Computed values

Task: estimate the hybrid DFT (HSE06) result for the point defect Ru_Si in 4H-carborundum (4H polytype, charge +1, spin 1/2, on the hexagonal site of Si, about C1 symmetry, nucleus: Si with 4 C at 1.88 to 1.91 Å, 3.1 Å from the atom with the most spin) (remark: sensitive to the k-mesh; the isotropic part lacks core polarization).
Answer: ²⁹Si isotropic hyperfine coupling constant -28.3 MHz and b(²⁹Si) (A∥ = a + 2b) -4.21 MHz